Computed values

- CsRbIn2O2 (Cm), (010) surface, 5.3 Å film: HSE (remark: doubtful: the cells may differ in a second way, such as a distortion that only some of them made, so their differences needn't come from the stated change) E_vac − E_VBM 3.04 eV
- Ga2BN3(100) surface (Imm2, No. 44), 8.8 Å thin film: HSE E_vac − E_VBM 6.08 eV
- GeS2(010) surface (Fdd2, No. 43), 20.7 Å thin film: GGA-PBEsol E_vac − E_VBM 6.17 eV
- HgZn4Se2Te3(11-20) surface (R3m, No. 160), 6.3 Å thin film: HSE E_vac − E_VBM 5.82 eV
- AlPSiS, neutral Si-on-Al antisite in a sheet, 48 atoms per supercell: HSE (remark: doubtful) E_vac − E_VBM 4.35 eV
- InGa2Al3P6 (C2), (100) surface, 17.6 Å film: DFT-LDA E_vac − E_VBM 5.67 eV
- Zn4O3S(100) surface (I-42m, No. 121), 11.9 Å thin film: HSE12s E_vac − E_VBM 5.01 eV
- KTlSe2(101) surface (I4/mcm, No. 140), 13.2 Å thin film: DFT-LDA E_vac − E_VBM 5.13 eV